First-principles data

1. Y₃Ti₃O₈Se₂ in P2₁/m: r2SCAN+U mean Bader basin volume (Y) 13.2 Å³, mean Bader basin volume (Ti) 7.5 Å³, mean Bader basin volume (O) 13.1 Å³, mean Bader basin volume (Se) 31.5 Å³